Crystal & Space group & System & Theory & Remark & Result \\
\hline
intermetallic Ag3Y6Al2In & Immm, #71 & - & HSE12s & - & calculated energy band gap 0.00 eV \\
In3Al2NP4 & R3m, #160 & - & PET-OMAD-S (machine-learned potential) & - & E_f -0.29 eV per atom \\
zinc cadmium titanium oxide ZnCdTi4O10 & Amm2, #38 & - & DFT-PBEsol & doubtful & conduction-band effective mass 1.52 m0 \\
strontium gold phosphide SrAuP & P-6m2, #187 & - & optB88-vdW & - & E_f -1.02 eV per atom \\
Pb5Se4Te & R-3m, #166 & - & DFT-r2SCAN & - & atomic volume 30.5 Å3/atom \\
Ga5P4Sb & I-4m2, #119 & - & LC-ωPBE & - & calculated energy band gap 5.79 eV \\
SnGe2Se6 & C2/m, #12 & - & rVV10 & without LO-TO splitting & maximum zone-center phonon frequency (no LO-TO splitting) 237 cm⁻¹ \\
copper zirconium phosphide Cu2ZrP2 & P-3m1, #164 & +3% uniaxial strain along [0001] & DFT-PBEsol & - & atomic volume 15.2 Å3/atom \\
intermetallic Pd3InCu2 & P-3m1, #164 & - & DFT-PBEsol & - & E_f -0.07 eV per atom \\
Hg2GeSiAs4 & I-4 & +2% uniaxial strain along [001] & PBEsol+D3 & - & strain energy 1.374 meV per atom; uniaxial stress (+ tensile, − compressive) 0.971 GPa \\
ZnCd4S2Se3 & R3m & -2% biaxial strain in the (0001) plane & DFT-HSE06 & - & calculated direct band gap 1.496 eV; strain energy 6.240 meV per atom; mean in-plane stress (negative in compression) -1.922 GPa \\
stannite-type Cu2ZnGeTe4 & - & -1.5% uniaxial strain along [110] & DFT-HSE06 & - & calculated energy band gap 0.41 eV \\